Calculated properties

oxygen vacancy near the interface of nitridation-treated SiO<sub>2</sub> on the polar surfaces of 4H-SiC, 5.5 Å into the amorphous SiO2 from interface 1, the Si face, (0001), of 4H-SiC against nitrided SiO2, at a site bonded to 2 Si by DFT (r2SCAN) (remark: one site in one model; one charge is only metastable; not converged with the cell's size; the same calculation in HSE06 missed its lab check) => Fermi level above the 4H-SiC VBM at which charge states +2 and 0 have equal formation energy -0.20 eV, Fermi level above the 4H-SiC VBM at which charge states +1 and 0 have equal formation energy -0.93 eV